## SnWO5 (No. 6)
PBEsol results
lattice parameter along the a axis: 3.794 Å
unit-cell edge length b: 3.778 Å
lattice constant c: 6.730 Å
ρ: 6.650 g cm⁻³
average nearest-neighbor distance: 1.898 Å
β (conventional cell): 98.00 degrees

## ZnGeN2 (R3m)
PBEsol results
lattice parameter along the a axis: 3.183 Å
lattice constant c: 15.76 Å
ρ: 5.981 g cm⁻³
average nearest-neighbor distance: 1.873 Å
shortest N–X distance (X in the first shell): 1.780 Å
distance from N to its farthest first-shell neighbor: 2.080 Å